DFT results

Formula & System & Theory & Remark & Result \\
\hline
W (110), bare & reaction MoOF4 → MoOF3* + F* at a full inhibitor layer of butanethiol (bound by BuSH → C4H9S* + ½ H2; 6.1 per nm²), 1.48 nm² cell & rev-vdW-DF2//r²SCAN+rVV10 & not checked against measurements; the top may be a constrained point on the way into the layer & transition-state energy relative to the separated reactants 1.00 eV; transition-state energy difference between the inhibited and uninhibited surfaces (inhibited − uninhibited, each at its best site) 4.49 eV \\
NH$_2$-functionalized α-cristobalite SiO$_2$(101) (4.9 groups nm⁻²) & Mo(CO)6 adsorbed, 1.63 nm² cell, gas at 10 Pa & transition-state theory on HSE06-D3(BJ)//r²SCAN+rVV10 & not checked against measurements; the slab has a lower form; the surface is metastable, as it has a lower form & base-10 logarithm of the equilibrium fractional coverage of the intact adsorbate at 250 °C, without reactions -8.1 \\